First-principles data

BiIn (space group P6/mmm, No. 191) / r²SCAN / magnetic moment: 0.0 μB per atom
CuLi₂AsO₄ (space group Pc, No. 7) / r²SCAN / magnetic moment: 0.0 μB per atom
CuNaO (space group I4/mmm, No. 139) / r²SCAN / magnetic moment: 0.0 μB per atom
NaSbTeO₆ (space group P2₁, No. 4) / r²SCAN / magnetic moment: 0.0 μB per atom
ordered Ba₀.₅Sr₀.₅IrSn (space group P4/nmm, No. 129) / r²SCAN / magnetic moment: 0.0 μB per atom
FeKO₂ (space group P2₁2₁2₁, No. 19) / r2SCAN+U+rVV10 / magnetic moment: 0.0 μB per atom
VOsLi₂O₆ (space group Pnn2, No. 34) / r2SCAN+U / magnetic moment: 0.0 μB per atom
PtGaAl (space group Cmce) / r²SCAN / magnetic moment: 0.0 μB per atom